First-principles data

La2AgAs (Cmcm) / r2SCAN+rVV10 / plasma frequency 2.38 eV / rms Fermi velocity 3.63 ×10⁵ m/s / resistivity times mean free path 33.9 ×10⁻¹⁶ Ω m² / lowest plasma frequency 1.44 eV / highest plasma frequency 3.09 eV / resistivity times mean free path along best axis 20.4 ×10⁻¹⁶ Ω m²
tetragonal intermetallic Ce2Ir2Pb (P4/mbm) / r²SCAN / volume 22.2 Å³ per atom
tetragonal intermetallic CaZnIn3 (I4mm) / r²SCAN (remark: metallic, and in good metals electrons carry most of the heat) / electronic thermal conductivity by Wiedemann Franz at 300 K 57 W/(m K) / bulk over shear modulus 1.79 / longitudinal sound speed 3.81 km/s / transverse sound speed 2.15 km/s / mean sound speed 2.40 km/s / Debye temperature 245 K / minimum lattice thermal conductivity 0.53 W/(m K)
MnGeBr4 (C2/m) / r2SCAN+U+rVV10 / mean Bader charge (Mn) 1.35 e / mean Bader charge (Ge) 1.00 e / mean Bader charge (Br) -0.59 e